Q: What does HSEsol give for a (110)-oriented surface of potassium iodide (KI) [Pm-3m, No. 221] (slab thickness = 9.2 Å)?
A: The conduction band minimum below the vacuum level is 1.82 eV.
Measurements on KI (Fm-3m) find an electron affinity of 1.1 eV.

Task: estimate the r2SCAN meta-GGA result for a (11-20)-oriented surface of potassium lutetium sulfide (KLuS2) [R-3m, No. 166] (slab thickness = 8.0 Å).
Answer: surface energy 0.73 J/m2

Q: What does PET-OMat-S (machine-learned potential) give for BInP2 [P3m1, No. 156]?
A: The cell volume per atom is 18.1 Å³/atom.

Task: estimate the r2SCAN+D3(BJ) result for InGa4Al3As8 [Pm].
Answer: m_h* (harmonic average over directions) 0.177 m_e

Q: What does GGA-PBE give for AlGa2Sb3(100) [Imm2, No. 44] (slab thickness = 8.8 Å)?
A: The theoretical smallest direct gap is 0.828 eV.

Q: What does GGA-PBE give for Rh3Ni2 [C2/m]?
A: The N(E) within ~0.2 eV of E_F is 1.763 states/eV per atom, the spin polarisation near the Fermi level is -9.51 % and the max. atomic spin moment m_s is 0.436 Bohr magnetons.

Task: estimate the PBE+D3(BJ) result for Fe substituting for W (site 2 of 3) in W3MoS8 [Pmm2] (1 in 6).
Answer: theoretical E_LUMO − E_HOMO 0.000 eV

Task: estimate the GGA-PBEsol result for ordered Mg0.2Zn0.8S(11-20) [R3m, No. 160] (slab thickness = 5.8 Å).
Answer: conduction band minimum below the vacuum level 3.51 eV